Compound & Symmetry & Case & Theory & Formation energy from the elements [eV per atom] \\
\hline
Cu$_2$SiTe$_3$ & No. 44 & - & r2SCAN+rVV10 & -0.09 \\
HfTa3C4 & Pm-3m & - & r²SCAN & -0.80 \\
MoSi2-type OsAl$_2$ & - & - & r²SCAN & -0.63 \\
InGaTe3 & Cc & - & r²SCAN & -0.43 \\
SrAu$_2$Zn$_3$ intermetallic & No. 191 & - & r²SCAN & -0.46 \\
Fe$_3$Pd$_4$ intermetallic & No. 12 & - & r²SCAN & -0.11 \\
ZrTi$_2$Sb (zirconium titanium antimonide) & No. 131 & no spin & r²SCAN & -0.39 \\
Hf2TcIn & P4/mmm & - & r²SCAN & -0.46 \\
defect chalcopyrite ZnGa2Te4 & I-4 & - & r2SCAN+rVV10 & -0.45 \\
TaNbO2N2 & C2/m & - & r²SCAN & -2.05 \\
InTi$_4$N$_3$ (indium titanium nitride) & No. 194 & - & r²SCAN & -1.59 \\
Hf$_3$Rh$_2$In$_3$ intermetallic & No. 189 & - & r²SCAN & -0.64 \\